[r2SCAN meta-GGA] NaGeP (P63mc): enthalpy of formation = -0.36 eV atom⁻¹
[r2SCAN meta-GGA] rhombohedral Gd6MoO12 (R-3): enthalpy of formation = -3.45 eV atom⁻¹
[r2SCAN+rVV10] triclinic PbSn3Nb4O12F4 (P1): enthalpy of formation = -2.60 eV atom⁻¹
[r2SCAN meta-GGA] Sr2ThAs2Se (P-3m1): enthalpy of formation = -1.87 eV atom⁻¹
[rev-vdW-DF2] HfTiN2I2 (P2/c): enthalpy of formation = -1.37 eV atom⁻¹
[r2SCAN meta-GGA] inverse Heusler Fe2NiSi: enthalpy of formation = -0.30 eV atom⁻¹
[r2SCAN meta-GGA] PaB2 (P6/mmm): enthalpy of formation = -0.69 eV atom⁻¹
[r2SCAN+rVV10] tetragonal Zr5ZnSb2 (I4/mcm): enthalpy of formation = -0.69 eV atom⁻¹
[r2SCAN meta-GGA] tetragonal Ti8Ru13Ge7 (P4/nmm): enthalpy of formation = -0.72 eV atom⁻¹
[r2SCAN meta-GGA] GaSi3C3N (P63mc): enthalpy of formation = -0.32 eV atom⁻¹
[r2SCAN+rVV10] cubic Nb3Sb2Te5 (I-43m): enthalpy of formation = -0.49 eV atom⁻¹
[r2SCAN+rVV10] cubic Li2MgCl4 (Fd-3m): enthalpy of formation = -2.13 eV atom⁻¹
[r2SCAN meta-GGA] tetragonal MgNiN (P4_2/mmc): enthalpy of formation = -0.40 eV atom⁻¹
[r2SCAN+rVV10] rhombohedral LaAgTeS (R-3m): enthalpy of formation = -1.48 eV atom⁻¹
[r2SCAN+rVV10] rhombohedral CeNi3 (R-3m): enthalpy of formation = -0.32 eV atom⁻¹
[r2SCAN meta-GGA] tetragonal Pd16AlBi7 (I4mm): enthalpy of formation = -0.28 eV atom⁻¹